r²SCAN run on Al vacancy near the interface of SiO2 deposited on the polar faces of Al0.25Ga0.75N, 0.6 Å into the Al0.25Ga0.75N from interface 1, the metal face, (0001), of Al0.25Ga0.75N against SiO2, at a site bonded to 3 N + 1 O (remark: one site in one model; the defect moves or rebonds away from this site; includes a wider rearrangement of the stack; not converged with the cell's size; the same calculation in HSE06 missed its lab check) finished: defect transition level (+3/+2) above E_V of Al0.25Ga0.75N = 0.51 eV